Within r2SCAN, W-for-Cu substitution at the (112)[1-10] symmetric tilt grain boundary in the θ phase CuAl<sub>2</sub> (substituting for Cu 0.2 Å from the boundary plane, one solute atom per 0.83 nm²) (remark: not checked against measurements) is found to have an energy of the segregated solute minus that of the solute on a substitutional site in bulk CuAl<sub>2</sub> of -0.73 eV.
Within CCSD(T)//ωB97X-D3(BJ), the gas-phase dissociative electron attachment e⁻ + SiMe3(OtBu) → SiMe3 + OtBu⁻ (remark: not checked against measurements) is found to have a thermodynamic threshold energy at 0 K of 3.27 eV.